1. carborundum (P6_3mc, No. 186), (0001) cleavage with H occupying interstitial sites on the fracture plane, polytype 4H, H areal density 24.4 atoms/nm² (2 per primitive in-plane cell), uncharged cell, interlayer spacing 1.89 Å at the cut, Si and C terminations on opposite sides: r²SCAN (remark: not checked against measurements; the guests by themselves already part the crystal) maximum traction under rigid separation 0.35 GPa, relative change in peak traction with respect to the pure crystal -99.4 %